Simulation summary

| formula | space group | method | remark | energy of mixing from KPb2 and KP2 in the Fd-3m structure [meV/atom] |
|---|---|---|---|---|
| K2PbP3 | #166 | LDA | doubtful: the cell and its end members may not have kept one structure | 2.750 |